DFT results

Compound, System, Theory, Remark, "Electronic adsorption energy ΔE_ads, exothermic negative [eV]", Adsorption energy referenced to half a gas-phase Cl2 molecule [eV]
atomic Cl adsorbed on α-quartz SiO2(0001) with 9.7 F per nm², coverage of 0.70 nm⁻², rev-vdW-DF2//r2SCAN+rVV10, not checked against measurements, -0.14, 1.27